Formula & Case & Functional & Result \\
\hline
intermediate species in the vapor-phase ligand exchange of IrF₆ with Ga(CH₃)₃ producing Ir(CH₃)F₅ and Ga(CH₃)₂F & quartet, whose only reacting bonds are the old Ir-F and the new Ga-F & ωB97X-D3(BJ) & Ir–F distance (bond broken in the reaction) 1.98 angstrom; Mayer bond order of the reaction's scissile Ir–F bond 0.51; Ga–C distance (bond broken in the reaction) 4.16 angstrom; Mayer bond order of the reaction's scissile Ga–C bond 0.02; Ir-C internuclear distance for the bond formed in going from reactants to products 4.53 angstrom; Mayer bond order (MBO) of the Ir–C bond created during the reaction 0.00 \\
reaction of IrF₅I with HI to form IrF₄I₂ and HF in the gas phase & - & ωB97X-D3(BJ) & length of the first reactant's iridium–fluorine bond undergoing reaction 1.86 angstrom; Ir–F Mayer bond order in the first reactant (reacting bond) 0.85; Hirshfeld charge q_Ir in reactant 1 0.63 e; bond distance d(H–I) (reactant 2, reacting bond) 1.61 angstrom; Mayer's bond order for the reacting hydrogen-iodine bond in the second-listed reactant 0.99 \\